DFT results

compound  space group  case  functional  V/N [A^3/atom]
trigonal InGa₅AsSb₅  P3m1  +1.2% [0001] uniaxial strain  DFT-PBEsol  28.7
triclinic C₁₈H₄Cl₄Sb₄S₄  P-1  -  r2SCAN+D3(BJ)  17.3
CoFe2Si  Fm-3m  -  BEEF-vdW  11.0
orthorhombic CaYCo₂Ga  Imm2  -  DFT (LDA)  17.2